NEVPT2 predicts that In2Ge3Te3O18 [P-3c1] has an E(⁴T_2) of Cr³⁺ of 1.41 eV and a ⁴A2→⁴T1(F) transition energy of Cr³⁺ of 2.27 eV.
NEVPT2 predicts that AlSbO4 [I41md] has an E(⁴T_2) of Cr³⁺ of 2.18 eV and a ⁴A2→⁴T1(F) transition energy of Cr³⁺ of 3.21 eV.
NEVPT2 predicts that GaInTeO6 [P312] has an E(⁴T_2) of Cr³⁺ of 1.44 eV and a ⁴A2→⁴T1(F) transition energy of Cr³⁺ of 2.31 eV.
NEVPT2 gives GaScRa2O5 [P63/mmc] an E(⁴T_2) of Cr³⁺ of 1.80 eV and a ⁴A2→⁴T1(F) transition energy of Cr³⁺ of 2.78 eV.
NEVPT2 predicts that AlAsO4 [Cmcm] has an E(⁴T_2) of Cr³⁺ of 1.95 eV and a ⁴A2→⁴T1(F) transition energy of Cr³⁺ of 3.09 eV.
NEVPT2 gives InGeAsO6 [P312] an E(⁴T_2) of Cr³⁺ of 1.42 eV and a ⁴A2→⁴T1(F) transition energy of Cr³⁺ of 2.28 eV.
NEVPT2 predicts that orthorhombic InLaO3 [Pnma] has an E(⁴T_2) of Cr³⁺ of 1.98 eV and a ⁴A2→⁴T1(F) transition energy of Cr³⁺ of 2.99 eV.
NEVPT2 gives GaFrF4 [P4/nmm] an E(⁴T_2) of Cr³⁺ of 1.71 eV and a ⁴A2→⁴T1(F) transition energy of Cr³⁺ of 2.87 eV.
NEVPT2 predicts that ScGeSbO6 [P42nm] has an E(⁴T_2) of Cr³⁺ of 2.05 eV and a ⁴A2→⁴T1(F) transition energy of Cr³⁺ of 3.06 eV.
NEVPT2 gives AlMoReO8 [Cm] an E(⁴T_2) of Cr³⁺ of 1.96 eV and a ⁴A2→⁴T1(F) transition energy of Cr³⁺ of 2.95 eV.
NEVPT2 gives Re2V2Al2O15 [R32] an E(⁴T_2) of Cr³⁺ of 1.94 eV and a ⁴A2→⁴T1(F) transition energy of Cr³⁺ of 2.92 eV.
NEVPT2 gives InTiAsO6 [P-31c] an E(⁴T_2) of Cr³⁺ of 1.43 eV and a ⁴A2→⁴T1(F) transition energy of Cr³⁺ of 2.30 eV.
NEVPT2 predicts that olivine ScLiGeO4 has an E(⁴T_2) of Cr³⁺ of 1.83 eV and a ⁴A2→⁴T1(F) transition energy of Cr³⁺ of 2.83 eV.
NEVPT2 gives Sc2Ba4Si2O11 [R-3m] an E(⁴T_2) of Cr³⁺ of 1.83 eV and a ⁴A2→⁴T1(F) transition energy of Cr³⁺ of 2.79 eV.
NEVPT2 predicts that Cs6LaSc(AsO4)4 [P2/c] has an E(⁴T_2) of Cr³⁺ of 1.49 eV and a ⁴A2→⁴T1(F) transition energy of Cr³⁺ of 2.38 eV.
NEVPT2 gives Al2Ba3SiO8 [P3m1] an E(⁴T_2) of Cr³⁺ of 1.94 eV and a ⁴A2→⁴T1(F) transition energy of Cr³⁺ of 2.94 eV.